{"compound": "Ge substituting for Cu at the Σ5 (210)[001] symmetric tilt grain boundary in fcc Cu", "system": "one Ge atom per 0.14 nm² of boundary, pulled along its normal at 0 K with the lateral lattice held, 30-site bicrystal 3.6 Å across at its narrowest with boundaries 12 Å apart, strain counted from the clean bicrystal's length, tension positive", "method": "PBEsol", "axial stress at an applied strain of 16.5% [GPa]": 16.5, "axial stress at an applied strain of 17.25% [GPa]": 16.8}
{"compound": "LaNi2Ge2", "space_group": "I4/mmm", "system": "r2SCAN structure", "method": "r2SCAN", "ρ₀λ product along a (constant mean free path approximation) [×10⁻¹⁶ Ω m²]": 12.2, "resistivity–mean free path product for transport along c, constant-λ approximation [×10⁻¹⁶ Ω m²]": 9.85, "ρλ (constant λ, from direction-averaged σ) [×10⁻¹⁶ Ω m²]": 11.3}
{"compound": "CoCp(CO)2 adsorbed on α-cristobalite SiO2(101) with 2.4 OSiMe3 and 2.4 OH per nm²", "system": "coverage 0.61 per nm², intact", "method": "HSE06-D3//r2SCAN+rVV10", "remark": "not checked against measurements; one of several forms of this termination", "adsorption energy, negative when adsorption is favourable [eV]": -0.60}
{"compound": "zincblende BN", "system": "magnesium interstitial (Mg_i), with the pure elements as reservoirs", "method": "r2SCAN with HSE06 band edges", "remark": "a lower state may be missing; not checked against measurements", "energy of defect formation with the Fermi level at the gap centre [eV]": 13.18, "stable charge state q at midgap E_F [e]": 2}
{"compound": "a-HfO2 with a surface OH coverage of 6.7 per nm²", "system": "methoxo(methyl)bis(methylcyclopentadienyl)hafnium adsorbed on a full inhibitor layer of aniline (bound by aniline + OH* → C6H6N* + H2O; 4.2 per nm²), less one molecule per cell,, 1.19 nm² cell", "method": "transition-state theory on HSE06-D3(BJ)//r2SCAN+rVV10", "remark": "not checked against measurements; one patch of a glass that a learned potential made; with estimated vibrations", "Arrhenius activation energy for molecular desorption (250 °C) [eV]": 0.88, "log10 of the rate coefficient for molecular desorption in s⁻¹ at 150 °C": 8.2, "log10 of the rate coefficient for molecular desorption in s⁻¹ at 250 °C": 10.3, "log10 of the rate coefficient for molecular desorption in s⁻¹ at 350 °C": 11.6}
{"compound": "B4C", "space_group": "Cm", "system": "titanium interstitial (Ti_i), with the pure elements as reservoirs", "method": "HSE06", "remark": "a lower state may be missing; a hybrid suits this metal reservoir poorly; not checked against measurements", "energy of defect formation with the Fermi level at the gap centre [eV]": 4.59, "stable charge state q at midgap E_F [e]": 1, "formation energy at the VBM for charge state +4 [eV]": 0.87, "formation energy at the VBM for charge state +3 [eV]": 0.93, "formation energy at the VBM for charge state +2 [eV]": 1.41, "formation energy at the VBM for charge state +1 [eV]": 2.70}
{"compound": "gas-phase dissociative ionization e⁻ + SnMe3(OCH2CF3) → SnMe3 + OCH2CF3⁺ (rearranged) + 2 e⁻", "method": "PBE0-D3(BJ)//ωB97X-D3(BJ)", "remark": "not checked against measurements", "thermochemical threshold at 0 K [eV]": 11.51}
{"compound": "amorphous oxide of Ga and Zn in the atomic ratio 1:1", "system": "O atom (neighbours Ga at 1.81 Å (which has 4 O), Zn at 1.86 Å (3 O), Zn at 1.96 Å (4 O); 2.75 Å from the defect) at an O vacancy holding one H (charge +1; as H on metal; the missing O was bonded to 2 Ga and 2 Zn; nearest metals Ga at 1.8 Å, Zn at 2.0 Å, Ga at 2.5 Å, Zn at 2.7 Å and Zn at 2.9 Å)", "method": "r2SCAN ΔSCF", "remark": "not checked against measurements; a learned potential made the glass; without the cell's charged background, about 0.2 eV higher per unit of positive charge", "O 1s core-level binding energy shift relative to the O average in the defect-free film [eV]": 0.20}